When Ba3Zr2SnO9 [P-3m1] is calculated with rigid-ion Morse (force field) (remark: without LO-TO splitting), the highest zone-center phonon frequency is 897 cm⁻¹. We ran PET-MAD-S 1.6 (machine-learned potential) on BePbAs2 [R3m] (remark: without LO-TO splitting) and found that its highest zone-center phonon frequency is 425 cm⁻¹. We ran r2SCAN meta-GGA on Cs2PdF6 [Fm-3m] (on the lattice of Rb2PdF6) (remark: without LO-TO splitting) and found that its highest zone-center phonon frequency is 597 cm⁻¹. We ran DFT (PBEsol) on TaHf2NbC4 [Pmmm] (remark: without LO-TO splitting) and found that its highest zone-center phonon frequency is 691 cm⁻¹. We ran PET-MAD-S 1.6 (machine-learned potential) on TiMoN2 [P-6m2] (remark: without LO-TO splitting) and found that its highest zone-center phonon frequency is 603 cm⁻¹. When Al2AgCu [P-6m2] is calculated with EAM (force field) (remark: doubtful: it relaxed to a cell whose proportions differ from the given one's by over 8%; without LO-TO splitting), the highest zone-center phonon frequency is 276 cm⁻¹. We ran PET-OMat-S (machine-learned potential) on AlGa4P3As2 [R3m] (remark: without LO-TO splitting) and found that its highest zone-center phonon frequency is 409 cm⁻¹. When Sc3InAlN5 [Imm2] is calculated with PET-OMat-S (machine-learned potential) (remark: without LO-TO splitting), the highest zone-center phonon frequency is 662 cm⁻¹.